Simulation summary

formula	case	method	remark	result
ferroelectric orthorhombic hafnia	Ti–H defect pair (Ti_Hf–H_i), charge -2, spin 1/2, about C1 symmetry, nucleus: O with 1 Ti at 2.12 Å and 3 Hf at 2.13 to 2.23 Å, 2.12 Å from the atom with the most spin	DD-PBE0 on HSE06 geometries	the electron may be partly the host's own	isotropic ¹⁷O hyperfine coupling a 2.83 MHz; axial ¹⁷O hyperfine coupling b (A∥ = a + 2b) -1.82 MHz; quadrupole coupling eQVzz/h of ¹⁷O -0.96 MHz; net spin on the atom (in its Voronoi cell) 0.014 electrons
α-aluminum oxide	N–Cu defect pair (N_O–Cu_i), charge +3, spin 3/2, about C1 symmetry, nucleus: O with 4 Al at 1.90 to 2.13 Å and 1 Cu at 1.92 Å, 2.74 Å from the atom with the most spin, mean of 2 alike	r²SCAN on HSE06 geometries	in a test radical the isotropic part was over 25% off the all-electron value	isotropic ¹⁷O hyperfine coupling a -15.2 MHz; axial ¹⁷O hyperfine coupling b (A∥ = a + 2b) -9.55 MHz
baddeleyite (zirconium dioxide)	C–Nb defect pair (C_O–Nb_Zr), charge 0, spin 1/2, on the O site with 4 Zr at a mean 2.21 Å, about C1 symmetry, nucleus: O with 3 Zr at 2.15 to 2.27 Å and 1 Nb at 2.23 Å, 2.54 Å from the atom with the most spin	r²SCAN on HSE06 geometries	this charge is never the stable one; in a test radical the isotropic part was over 25% off the all-electron value	isotropic ¹⁷O hyperfine coupling a -27.1 MHz; axial ¹⁷O hyperfine coupling b (A∥ = a + 2b) -10.5 MHz